Computed values

Crystal & Space group & Method & Result \\
\hline
Sc2MgRh4Ga & P4/mmm & DFT-r2SCAN & Fermi-level DOS projected onto Sc 3d orbitals (per eV per Sc atom) 0.30; Fermi-level DOS projected onto Rh 4d orbitals (per eV per Rh atom) 0.22; Fermi-level DOS projected onto Ga 4s orbitals (per eV per Ga atom) 0.031; Fermi-level DOS projected onto Ga 4p orbitals (per eV per Ga atom) 0.29 \\
La3Pd4Ga7 & C2/m & DFT-r2SCAN & Fermi-level DOS projected onto La 5d orbitals (per eV per La atom) 0.65; Fermi-level DOS projected onto La 4f orbitals (per eV per La atom) 0.084; Fermi-level DOS projected onto Pd 4d orbitals (per eV per Pd atom) 0.17; Fermi-level DOS projected onto Ga 4s orbitals (per eV per Ga atom) 0.043; Fermi-level DOS projected onto Ga 4p orbitals (per eV per Ga atom) 0.40 \\
Nb4InC2Bi & P-6m2 & DFT-r2SCAN & Fermi-level DOS projected onto Nb 4d orbitals (per eV per Nb atom) 0.63; Fermi-level DOS projected onto In 5s orbitals (per eV per In atom) 0.041; Fermi-level DOS projected onto In 5p orbitals (per eV per In atom) 0.14; Fermi-level DOS projected onto C 2p orbitals (per eV per C atom) 0.090; Fermi-level DOS projected onto Bi 6s orbitals (per eV per Bi atom) 0.030; Fermi-level DOS projected onto Bi 6p orbitals (per eV per Bi atom) 0.31 \\
NiCuSb4 & P21/c & DFT-r2SCAN & Fermi-level DOS projected onto Ni 3d orbitals (per eV per Ni atom) 0.40; Fermi-level DOS projected onto Cu 3d orbitals (per eV per Cu atom) 0.15; Fermi-level DOS projected onto Sb 5s orbitals (per eV per Sb atom) 0.060; Fermi-level DOS projected onto Sb 5p orbitals (per eV per Sb atom) 0.47 \\
Rb2KZnF6 & I4/m & DFT-r2SCAN & Fermi-level DOS projected onto Zn 3d orbitals (per eV per Zn atom) 1.86; Fermi-level DOS projected onto F 2p orbitals (per eV per F atom) 0.87 \\
Ti5Cu & P-62m & DFT-r2SCAN & Fermi-level DOS projected onto Ti 3d orbitals (per eV per Ti atom) 1.16; Fermi-level DOS projected onto Cu 3d orbitals (per eV per Cu atom) 0.17 \\
Au5Cd8 & I-43m & DFT-r2SCAN & Fermi-level DOS projected onto Au 5d orbitals (per eV per Au atom) 0.026; Fermi-level DOS projected onto Cd 4d orbitals (per eV per Cd atom) 0.002 \\
M23C6-type Mo2Cr21C6 & - & DFT-r2SCAN & Fermi-level DOS projected onto Mo 4d orbitals (per eV per Mo atom) 0.42; Fermi-level DOS projected onto Cr 3d orbitals (per eV per Cr atom) 0.79; Fermi-level DOS projected onto C 2p orbitals (per eV per C atom) 0.065 \\